At the HSE06+D3 level, PtS₂ (space group #166) (at 4 gigapascals) shows a calculated energy band gap of 1.6 eV. When PtS2 (P-3m1) at ambient pressure is measured, the band gap is 0.95 eV.

According to HISS, GaCu₉Sc₂ (space group #123) (keeping the Sc₂Co₉Ga lattice) has a calculated energy band gap of 0.0 eV.

According to r²SCAN, Bi₂SrO₆ (space group #162) (at 7.5 gigapascals) has a calculated energy band gap of 1.8 eV. As measured, Bi2SrO6 (P-31m) at ambient pressure has an optical gap of 1.93 eV (diffuse reflectance).

At the MS0 level, CrSe (space group #194) shows a calculated energy band gap of 0.0 eV.

According to v2-sregTM, Cu3SbTe4 (space group Fmm2) (I-42m order) has a calculated energy band gap of 0.0 eV.

According to LDA, ZnAsP (space group #156) has a calculated energy band gap of 0.0 eV.

At the HSE06 level, Al₅NiRu₄ (space group #12) (uniaxial strain ∥ [010]: +3%) shows a calculated energy band gap of 0.0 eV.

According to MS-PBEl, Zr4P3O (space group Cmmm) (+1.2% shear strain between [001] and [010]) has a calculated energy band gap of 0.0 eV.

At the r2SCAN+D3(BJ) level, S (space group #58) (at 4.5 gigapascals) shows a calculated energy band gap of 1.7 eV. Measurements on S (orthorhombic, Fddd) at ambient pressure find a band gap of 2.6 eV.

At the LAK level, BiIn₃O₇ (space group #63) shows a calculated energy band gap of 0.5 eV.

At the PBEsol level, TiSn2S3Se3 (space group R3) shows a calculated energy band gap of 0.0 eV.

According to HSE06, Ga3In3P2Sb4 (space group Cm) (-1.5% biaxial strain in the (001) plane) has a calculated energy band gap of 0.2 eV.

At the HSE06 level, NbFeBiSrO₆ (space group #146) ((0001)-plane biaxial strain: -0.75%) shows a calculated energy band gap of 2.4 eV.

At the HSE06 level, SiO₂ (space group #4) shows a calculated energy band gap of 7.4 eV. Experimentally, SiO2 (amorphous) has a band gap of 8.9 eV (approximate).

According to LDA, C₁₄H₁₄N₄O₆ (space group #2) (at 3 gigapascals) has a calculated energy band gap of 1.8 eV.

At the B3LYP level, Cs2InBiBr6 (space group Fm-3m) (+2% biaxial strain in the (001) plane) shows a calculated energy band gap of 2.0 eV.

According to HSE06, CuIr₃Zr₂Si₄ (space group #115) ((001)-plane biaxial strain: +1%) has a calculated energy band gap of 0.0 eV.

At the HSE06 level, Sc₂TeS (space group #166) (keeping the Y₂TeS lattice) shows a calculated energy band gap of 0.0 eV.

According to PBEsol+D3(BJ), Mg3LiCu2 (space group P4/mmm) has a calculated energy band gap of 0.0 eV.

At the HSE06 level, GeWSSe₃ (space group #6) shows a calculated energy band gap of 0.0 eV.

According to vdW-DF-cx, SiCl₄ (space group #217) has a calculated energy band gap of 5.6 eV.

At the HSE06+D3 level, C₄H₆O₂Se₂ (space group #2) (keeping the C₄H₆O₂S₂ lattice) shows a calculated energy band gap of 2.8 eV.

According to LDA+SOC, TiWNiAl5 (space group P2) (+3% uniaxial strain along [010]) has a calculated energy band gap of 0.0 eV.

According to DD-PBE0, ScCsS₂ (space group #194) has a calculated energy band gap of 3.0 eV.